Computed values

PBEsol on HSE06 geometries predicts that S on the O site in monoclinic HfO<sub>2</sub> (P2<sub>1</sub>/c) (charge +1, spin 1/2, on the O site with 3 Hf at a mean 2.08 Å, about C1 symmetry) (remark: this charge is never the stable one) has a net spin magnetization summed over all Hf sites of 0.04 electrons, a net spin magnetization summed over all O sites of 0.47 electrons and a net spin magnetization summed over all S sites of 0.49 electrons.
HSE06 predicts that La on the Zr site in monoclinic HfZrO<sub>4</sub> (Pc) (polar orthorhombic phase, Hf and Zr in alternate (001) planes, charge +2, spin 3/2, about C1 symmetry) (remark: a lower, rearranged state exists; the ground state is unsure; the defect's images may have set the spin's place) has a net spin magnetization summed over all Hf sites of -0.04 electrons, a net spin magnetization summed over all La sites of 0.04 electrons, a net spin magnetization summed over all O sites of 3.06 electrons and a net spin magnetization summed over all Zr sites of -0.06 electrons.
r2SCAN on HSE06 geometries gives a Hf vacancy defect in zircon-type HfSiO<sub>4</sub> (charge +1, spin 1/2, about C1 symmetry) (remark: the state is in doubt) a net spin magnetization summed over all Hf sites of -0.01 electrons, a net spin magnetization summed over all O sites of 1.02 electrons and a net spin magnetization summed over all Si sites of -0.01 electrons.